Calculations on cesium thallium selenide (CsTlSe) (No. 216) with HSE06 yield a formation energy of -0.75 eV/atom.

Calculations on potassium auride (No. 63) with PBE yield a formation energy of -0.32 eV/atom.

In the lab, As2O5 (P212121) shows a formation enthalpy of -220.2 kcal/mol. Calculations on As2O5 (I213) with HSE06 yield a formation energy of -0.95 eV/atom.

With r2SCAN, we obtain for strontium cobalt titanium oxide (Sr4Co2Ti2O11) (No. 139) a formation energy of -2.76 eV/atom.

Calculations on orthorhombic PdSn with PBE yield a formation energy of -0.52 eV/atom.

In experiments on PbO (α, red, tetragonal, P4/nmm), the formation enthalpy is -218.99 kJ/mol (298.15 K). Calculations on lead(II) oxide (No. 31) with r2SCAN+rVV10 yield a formation energy of -1.24 eV/atom.

Calculations on copper cobalt fluoride (CuCoF6) (No. 12) with r2SCAN+U yield a formation energy of -1.90 eV/atom.

With r2SCAN, we obtain for Cs2MgMn4Sb4 (Amm2) a formation energy of -0.42 eV/atom.

Calculations on lithium titanium silicate (No. 2) with r2SCAN+U yield a formation energy of -2.95 eV/atom.

Calculations on bcc calcium with PBE yield a formation energy of 0.02 eV/atom.

Calculations on Hf5Os2Ir4Sn3 (R3m) with PBE yield a formation energy of -0.69 eV/atom.

Calculations on the Li-Zr-Sn compound LiZr5Sn3 (No. 193) with r2SCAN yield a formation energy of -0.51 eV/atom.